Calculated properties

Compound  Space group  Case  Theory  Density of states within about 0.4 eV of the Fermi level [states/eV per atom]
Ir3Si  I4/mcm  V substituting for Si, 1 in 8  DFT-r2SCAN  0.520